Simulation summary

compound & method & remark & Arrhenius activation energy for diffusion, including any point-defect formation term [eV] \\
\hline
H diffusion in Cu (bulk) & r²SCAN & this method missed its lab check & 0.36 \\